Task: estimate the HSE06 result for Y4CoNi3Sn2 in Cm (remark: doubtful: it includes the strain energy of another functional's geometry).
Answer: enthalpy of mixing ΔH_mix from the Cmmm end members Y2Ni2Sn and Y2Co2Sn 88.43 meV per atom